Computed values

## V4Ni intermetallic (space group C2/m), -1.5% equibiaxial strain in (001)
GGA-PBEsol results
density of states within about 0.2 eV of the Fermi level: 1.205 states/eV per atom
energy relative to the unstrained cell: 4.952 meV/atom
mean in-plane stress, positive in tension: -4.008 GPa